When BaMgAu2Ga (I-4m2) is calculated with BEEF-vdW (remark: doubtful: it includes the strain energy of another functional's geometry), the formation enthalpy is -0.6 eV/atom.
When Cs2PdTe2 (Immm) is calculated with r2SCAN+SOC (remark: doubtful: it includes the strain energy of another functional's geometry), the formation enthalpy is -1.0 eV/atom.
We ran SG4 on Mg3Cd3SeSTe4 (Cm) (remark: doubtful: it includes the strain energy of another functional's geometry) and found that its formation enthalpy is -0.6 eV/atom.
We ran DFT (LDA) on SrPd2Ge2 (I4/mmm) (remark: doubtful: it includes the strain energy of another functional's geometry) and found that its formation enthalpy is -0.7 eV/atom.
We ran DFT-PBEsol on Co3Pd (P63/mmc) and found that its formation enthalpy is 0.0 eV/atom.
When Fe4CoGa (P4/mmm) is calculated with N12 (remark: doubtful: it includes the strain energy of another functional's geometry), the formation enthalpy is -0.1 eV/atom.
When ZrAg5 (P4/mmm) is calculated with PET-MAD-S 1.6 (machine-learned potential), the formation enthalpy is 0.0 eV/atom.
When Cd3ZnS2Te2 (P3m1) is calculated with DFT-HSE06, the formation enthalpy is -0.7 eV/atom.
When Nb2MoGe2 (P4/mbm) is calculated with DFT-HSE06, the formation enthalpy is -0.4 eV/atom.
We ran DFT-PBEsol on MgRh4Ge6 (I-42m) and found that its formation enthalpy is -0.5 eV/atom.
We ran DFT-r2SCAN on KCNSe (P21/c) and found that its formation enthalpy is -0.4 eV/atom.
When LaCdInGaAl4 (P4mm) is calculated with DFT-PBEsol, the formation enthalpy is -0.1 eV/atom.